Simulation summary

| formula | space group | method | λ_dip (reflectance) [nm] | reflectivity at the dip wavelength [%] |
|---|---|---|---|---|
| tetragonal IrP2RuSr | I-4m2 | r2SCAN meta-GGA | 470 | 35 |
| tetragonal Fe2MoV | P4/mmm | r2SCAN meta-GGA | 530 | 51 |
| cubic CoFeGeTi | F-43m | r2SCAN meta-GGA | 660 | 46 |
| rhombohedral Ge5Te6 | R-3m | r2SCAN+rVV10 | 490 | 65 |